{"compound": "RhPt₆Ag₃", "space_group": "P3m1", "method": "MACE-MPA-0 (machine-learned potential)", "formation energy from the elements [eV/atom]": 0.02}
{"compound": "Sn2Pt3S5Se5", "space_group": "P3m1", "method": "DFT-LDA", "remark": "doubtful: it includes the strain energy of another functional's geometry", "formation energy from the elements [eV/atom]": -0.43}
{"compound": "Hf2RuNiBi2", "space_group": "I-42d", "method": "HSE06 hybrid DFT", "formation energy from the elements [eV/atom]": -0.54}
{"compound": "MgCdRh₈Zn₄Ge₂", "space_group": "I4/mmm", "method": "optPBE-vdW", "formation energy from the elements [eV/atom]": -0.44}
{"compound": "Sc₂Ir₃In₂", "space_group": "R3m", "method": "HSE06 hybrid DFT", "formation energy from the elements [eV/atom]": -0.75}
{"compound": "layered hexagonal MgMoN₂", "method": "HSE06 hybrid DFT", "remark": "doubtful: it includes the strain energy of another functional's geometry", "formation energy from the elements [eV/atom]": -0.98}
{"compound": "ScNiNS", "space_group": "P4/mmm", "method": "revTPSS", "formation energy from the elements [eV/atom]": -0.83}
{"compound": "AgCuHgSnSe₄", "space_group": "Ama2", "method": "DFT (PBEsol)", "formation energy from the elements [eV/atom]": -0.18}
{"compound": "InAl₃BSb₅", "space_group": "R3m", "method": "r2SCAN meta-GGA", "formation energy from the elements [eV/atom]": 0.01}
{"compound": "La₂CoPtC", "space_group": "P4/mmm", "method": "r2SCAN+rVV10", "formation energy from the elements [eV/atom]": -0.56}
{"compound": "MnZn", "space_group": "P4/mmm", "method": "SevenNet-l3i5 (machine-learned potential)", "formation energy from the elements [eV/atom]": 0.00}
{"compound": "MgTiRh₄Zn₂", "space_group": "I4̄m2", "method": "PET-OMat-S (machine-learned potential)", "formation energy from the elements [eV/atom]": -0.61}
{"compound": "Mg2BiSbO6", "space_group": "R-3", "method": "MACE-MPA-0 (machine-learned potential)", "formation energy from the elements [eV/atom]": -2.00}
{"compound": "Ca₃Hg", "space_group": "Cmcm", "method": "DFT (PBEsol)", "formation energy from the elements [eV/atom]": -0.34, "observed": "Ca3Hg (Pnma): formation enthalpy -118 kJ/mol (298 K, Knudsen effusion mass spectrometry)"}
{"compound": "Hg₄SnSe₂Te₃", "space_group": "R3̄m", "method": "PET-OMat-S (machine-learned potential)", "formation energy from the elements [eV/atom]": -0.10}
{"compound": "Au₈Zn₂Sn", "space_group": "C2/m", "method": "vdW-DF3-opt2", "remark": "doubtful: it includes the strain energy of another functional's geometry", "formation energy from the elements [eV/atom]": -0.11}